First-principles data

At the r2SCAN+rVV10 level, InAuCu2Sn8 in I4/mmm shows a near-Fermi-level density of states (DOS, window half-width ≈ 0.4 eV) of 0.411 states/eV per atom.
At the LDA level, Hf2TiSnSe8 in C2/m shows a near-Fermi-level density of states (DOS, window half-width ≈ 0.4 eV) of 0.255 states/eV per atom.
According to optPBE-vdW, TaNbPt10 in C2/m has a near-Fermi-level density of states (DOS, window half-width ≈ 0.4 eV) of 0.785 states/eV per atom and a mixing energy relative to NbPt5 and TaPt5 in the Cmmm structure of 0.056 meV/atom.
According to GGA-PBEsol, Ag3AsO4 in P-43n ((001)-plane biaxial strain: +3%) has a near-Fermi-level density of states (DOS, window half-width ≈ 0.4 eV) of 0.293 states/eV per atom, an energy difference ΔE with respect to the unstrained lattice of 5.303 meV/atom and a mean in-plane stress σ∥ (positive = tensile) of 1.960 GPa.
According to MS0, YTiB4 in Pmmm (1:1 superlattice) has a near-Fermi-level density of states (DOS, window half-width ≈ 0.4 eV) of 0.221 states/eV per atom.
According to LDA, YIn in R-3m has a near-Fermi-level density of states (DOS, window half-width ≈ 0.4 eV) of 0.544 states/eV per atom.
At the r²SCAN level, CoNi3Te8 in R-3 shows a near-Fermi-level density of states (DOS, window half-width ≈ 0.4 eV) of 0.597 states/eV per atom and a mixing energy relative to NiTe2 and CoTe2 in the Pa-3 structure of -2.310 meV/atom.
At the HSE level, Sr2CaIn3Bi6 in C2/m (+4.5% shear strain between [001] and [010]) shows a near-Fermi-level density of states (DOS, window half-width ≈ 0.4 eV) of 0.390 states/eV per atom, an energy difference ΔE with respect to the unstrained lattice of 2.322 meV/atom and a shear stress of 0.552 GPa.
At the GGA-PBEsol level, Mg2Y2Ag3Au in I4mm shows a near-Fermi-level density of states (DOS, window half-width ≈ 0.4 eV) of 0.587 states/eV per atom, a highest zone-center phonon frequency of the computed cell of 224.9 cm⁻¹ and a mixing energy relative to MgYAu2 and MgYAg2 in the P4/mmm structure of -6.115 meV/atom.
At the LDA level, TaNb5N6 in P-62m shows a near-Fermi-level density of states (DOS, window half-width ≈ 0.4 eV) of 0.208 states/eV per atom.
At the LDA level, Ti2Co3NiAl6 in I4mm shows a near-Fermi-level density of states (DOS, window half-width ≈ 0.4 eV) of 0.651 states/eV per atom.
At the HSE level, Hf3As4 in I-43d shows a near-Fermi-level density of states (DOS, window half-width ≈ 0.4 eV) of 0.114 states/eV per atom.
At the HSE level, La3Y2LuSb3P3 in Cm shows a near-Fermi-level density of states (DOS, window half-width ≈ 0.4 eV) of 0.108 states/eV per atom.
According to optB88-vdW, Co2PtNiAlSi in I2_12_12_1 has a near-Fermi-level density of states (DOS, window half-width ≈ 0.4 eV) of 0.926 states/eV per atom.
At the GGA-PBEsol level, Ba2FeAg in R3m shows a near-Fermi-level density of states (DOS, window half-width ≈ 0.4 eV) of 1.358 states/eV per atom and a maximum atom-resolved spin moment of 2.717 μB.
At the GGA-PBEsol level, Ta4Rh3Au in I4/mmm shows a near-Fermi-level density of states (DOS, window half-width ≈ 0.4 eV) of 0.740 states/eV per atom, a GH of 95.78 GPa, an E_VRH of 255.0 GPa, a highest zone-center phonon frequency of the computed cell of 224.4 cm⁻¹, a mixing energy relative to TaRh and TaAu in the P4/mmm structure of 5.354 meV/atom and a Poisson's ratio νH in the Hill approximation of 0.331.